First-principles data

crystal & space group & system & method & remark & E$_b$ (positive if bound) [eV] \\
\hline
Mo (molybdenum) & #229 & H_i–S_Mo defect pair, 108-site supercell, 3.76 Å apart, sharing 1 host neighbour, H beside 4 Mo & RPBE on rescaled r2SCAN geometries & not checked against measurements & 0.072 \\
Ru & P63/mmc & Cu-F pair (Cu on Ru's site and F off-centre on a vacant Ru site), 96-site supercell, 2.23 Å apart, on lattice sites 2.65 Å apart, sharing 2 host neighbours, F beside 2 Ru & RPBE on rescaled r2SCAN geometries & the same calculation in r2SCAN missed its lab check on indium's pairs in Cu and Ag; may include binding to the vacancy beside F & 0.495 \\
Cu (copper) & #225 & substitutional-interstitial Ni-B pair (Ni on the Cu site), 108-site supercell, 3.13 Å apart, sharing 3 host neighbours, B beside 6 Cu & RPBE on rescaled r2SCAN geometries & not checked against measurements; the lone B has another site of nearly the same energy; may not be converged with the k-mesh & -0.018 \\